Computed values

When Ti3B4 in Immm is calculated with DFT (r2SCAN), the formation energy is -1.0 eV/atom. When tetragonal W$_{2}$Ir$_{3}$RhAl$_{2}$ in No. 107 is calculated with DFT (r2SCAN), the formation energy is -0.7 eV/atom. We ran SevenNet-0 (machine-learned potential) on tetragonal Ba$_{7}$GaBi$_{2}$O$_{2}$ in No. 139 and found that its formation energy is -1.4 eV/atom. We ran SCAN on MoW2Al3O12 in C2/m (remark: doubtful: it includes the strain energy of another functional's geometry) and found that its formation energy is -2.7 eV/atom. We ran DFT (r2SCAN) on TaNb3Au2 in Imma and found that its formation energy is -0.1 eV/atom. When a sheet of In3GaTe2Se2 in Pm (1 layer) is calculated with PET-OMat-S+D3(BJ) (machine-learned potential), the formation energy is -0.3 eV/atom. When MgBeSi2As3P in P1 is calculated with PET-OMAD-S (machine-learned potential), the formation energy is -0.2 eV/atom. When tetragonal Ir$_{2}$Rh$_{2}$Zn$_{2}$AlIn in No. 111 is calculated with r2SCAN+SOC (remark: doubtful: it includes the strain energy of another functional's geometry), the formation energy is -0.5 eV/atom. When Cr3MoB4 in Cm is calculated with DFT (PBEsol), the formation energy is -0.5 eV/atom. When monoclinic SrBi$_{2}$O$_{4}$ in No. 12 is calculated with DFT-LDA (remark: doubtful: it includes the strain energy of another functional's geometry), the formation energy is -2.0 eV/atom. We ran r2SCAN+D3(BJ)-ATM on tetragonal Ag$_{3}$SiTe$_{4}$ in No. 121 and found that its formation energy is -0.1 eV/atom. We ran DFT (PBEsol) on monoclinic Cu$_{3}$AgZn$_{2}$Ge$_{2}$Se$_{8}$ in No. 5 and found that its formation energy is -0.3 eV/atom.